- ZnCdSeTe in No. 160: PET-MAD-S 1.6 (machine-learned potential) cell volume per atom 29 Å³/atom
- Ba$_2$OI$_2$ in No. 65: revPBE calculated band gap E$_g$ 2.8 eV
- PbVCs$_2$Cl$_6$ in No. 225: LAK magnetic moment 0.3 μ_B/atom
- cubic perovskite TiCaO$_3$: DFT (PBE) calculated direct band gap 2.373 eV; vs expt.: TiCaO3 (orthorhombic perovskite, Pnma): smallest direct gap 3.5 eV (Gamma-Gamma, approximate)